{"formula": "bare Ge(111), with adatoms and rest atoms (2×2)", "case": "recoil ejection of Ge from the surface, kick along the outward normal to the Ge atom, which has 3 Ge-Ge bonds to the surface and lies 0.73 Å below the highest atom, 1.66 nm² cell at 0 K, one trajectory after a recoil of 6.187 eV", "xc": "r²SCAN molecular dynamics", "height of the Ge atom above its initial position at 14.36 fs [Å]": 0.57, "height of the Ge atom above its initial position at 27.13 fs [Å]": 1.01, "height of the Ge atom above its initial position at 46.28 fs [Å]": 1.54, "height of the Ge atom above its initial position at 72.24 fs [Å]": 2.06, "height of the Ge atom above its initial position at 106.53 fs [Å]": 2.58, "height of the Ge atom above its initial position at 142.53 fs [Å]": 3.02}